DFT results

formula, space group, system, theory, remark, result
NbIr3, Pm-3m, -, LAK, -, electronic DOS in a window of about ±0.4 eV centered on the Fermi energy 0.361 states/eV per atom
AgBaO2, #123, -, DFT-r2SCAN, -, electronic DOS in a window of about ±0.4 eV centered on the Fermi energy 0.171 states/eV per atom
ZrS, P4/nmm, -, DFT-r2SCAN, -, electronic DOS in a window of about ±0.4 eV centered on the Fermi energy 0.596 states/eV per atom
IrTi3O, #63, "Mn_Ir center, site fraction 1/6", DFT-PBEsol, -, electronic DOS in a window of about ±0.4 eV centered on the Fermi energy 0.647 states/eV per atom
Ta7NbC8, P2/m, -, DFT-HSE06, -, electronic DOS in a window of about ±0.4 eV centered on the Fermi energy 0.265 states/eV per atom
AlB2-type niobium diboride, -, "Br_B center, site fraction 1/16", optPBE-vdW, -, electronic DOS in a window of about ±0.4 eV centered on the Fermi energy 0.364 states/eV per atom
Ca2Ga2Al5, P4/mmm, "neutral Ga-on-Al antisite (10-fold site), 36-atom cell", HSE12s, -, electronic DOS in a window of about ±0.4 eV centered on the Fermi energy 0.278 states/eV per atom
Cr3W5N8, #156, -, v2-sregTM, -, electronic DOS in a window of about ±0.4 eV centered on the Fermi energy 0.444 states/eV per atom; spin polarisation near the Fermi level 18.67 %; largest atomic spin magnetic moment 1.900 μB
SnAu5, #155, "In_Sn center, site fraction 1/4", OFR2, -, electronic DOS in a window of about ±0.4 eV centered on the Fermi energy 0.285 states/eV per atom
L11 PdAg, R-3m, "neutral Ag-on-Pd antisite, 32-atom cell", DFT-PBEsol, -, electronic DOS in a window of about ±0.4 eV centered on the Fermi energy 0.474 states/eV per atom
C15 Ir2Sc, #227, "Hf_Sc center, site fraction 1/8", DFT (LDA), "doubtful: the average over energy may be far from the value at the Fermi level itself, and can even change the other way", electronic DOS in a window of about ±0.4 eV centered on the Fermi energy 0.801 states/eV per atom
Al2CoRu, #123, -, DFT-r2SCAN, -, electronic DOS in a window of about ±0.4 eV centered on the Fermi energy 0.589 states/eV per atom
HfTiCN, #99, "P_C center (site 1 of 3), site fraction 1/12", DFT-HSE06, -, electronic DOS in a window of about ±0.4 eV centered on the Fermi energy 0.236 states/eV per atom
Sc4Mg5Ca, #123, "neutral v_Sc center (next to 8 Mg and 6 Sc), 40-atom supercell", DFT-HSE06, -, electronic DOS in a window of about ±0.4 eV centered on the Fermi energy 0.761 states/eV per atom
Pt2ZrMg3, #26, "neutral Mg_Pt center (next to 5 Mg and 4 Zr), 24-atom supercell", DFT (LDA), -, electronic DOS in a window of about ±0.4 eV centered on the Fermi energy 0.537 states/eV per atom
MnP-type PdSi, Pnma, "Cd substituting for Pd, 1 in 16", DFT-r2SCAN, -, electronic DOS in a window of about ±0.4 eV centered on the Fermi energy 0.295 states/eV per atom
Ga2Mo2C, #194, "Pd_Mo center, site fraction 1/16", DFT-HSE06, -, electronic DOS in a window of about ±0.4 eV centered on the Fermi energy 0.264 states/eV per atom
Al2Mo3CrV6, #107, -, DFT-PBEsol, -, electronic DOS in a window of about ±0.4 eV centered on the Fermi energy 0.883 states/eV per atom; arithmetic mean of the Voigt and Reuss shear moduli 75.49 GPa; E_Hill 200.8 GPa; highest Γ-point phonon frequency of the simulation cell 364.0 1/cm; ΔH_mix relative to V3Cr2Al (P4/mmm) and V3Mo2Al (P4/mmm) 12.88 meV per atom; VRH Poisson's ratio 0.330
Sn2Rh, #140, -, DFT-HSE06, -, electronic DOS in a window of about ±0.4 eV centered on the Fermi energy 0.324 states/eV per atom
Zr2HfSe3Te3, -, "Sb_Te center (site 3 of 3) in a sheet, site fraction 1/9", DFT-PBEsol, -, electronic DOS in a window of about ±0.4 eV centered on the Fermi energy 0.262 states/eV per atom
delafossite PdCoO2, R-3m, "Na substituting for Co, 1 in 7", DFT-r2SCAN, -, electronic DOS in a window of about ±0.4 eV centered on the Fermi energy 0.366 states/eV per atom; spin polarisation near the Fermi level -22.88 %; total spin magnetic moment of the cell 1.314 μB; largest atomic spin magnetic moment 0.107 μB
MoTiS2Te2, #187, "In_Mo center, site fraction 1/4", rev-vdW-DF2, -, electronic DOS in a window of about ±0.4 eV centered on the Fermi energy 0.542 states/eV per atom; spin polarisation near the Fermi level 9.32 %; total spin magnetic moment of the cell 0.921 μB; largest atomic spin magnetic moment 0.183 μB
InPd6V, #123, -, DFT-PBEsol, -, electronic DOS in a window of about ±0.4 eV centered on the Fermi energy 0.746 states/eV per atom; spin polarisation near the Fermi level 10.56 %; largest atomic spin magnetic moment 0.184 μB
Cu12Nb2Ti, #87, -, EV93, -, electronic DOS in a window of about ±0.4 eV centered on the Fermi energy 0.584 states/eV per atom